Simulation summary

Within r2SCAN+rVV10, a zinc-for-indium substitution in ordered Al0.5In0.5 [P4/mmm] (1-in-16 replacement) is found to have a substitution energy of 0.01 eV.

S substituting for C in rock-salt VC [Fm-3m] (1 in 16) was studied in r²SCAN (remark: doubtful), where its substitution energy equals 0.44 eV.